PBE+D3(BJ) run on HfPt2Se6 (No. 164), ε_[1-100] = -0.5%, uniaxial finished: length of lattice vector a = 3.723 angstrom, c = 16.06 angstrom, crystallographic density Dx = 8.951 g/cm3, mean nearest-neighbor separation = 2.565 angstrom, shortest Hf–neighbor distance in the first coordination shell = 2.671 angstrom, longest center-to-vertex distance in the Hf coordination polyhedron = 2.675 angstrom
r²SCAN run on Ti2Si3C5 (No. 160), (0001) biaxial strain, ε = +1.2% finished: length of lattice vector a = 3.208 angstrom, c = 39.15 angstrom, crystallographic density Dx = 3.427 g/cm3, mean nearest-neighbor separation = 1.929 angstrom, shortest C–neighbor distance in the first coordination shell = 1.859 angstrom, longest center-to-vertex distance in the C coordination polyhedron = 2.091 angstrom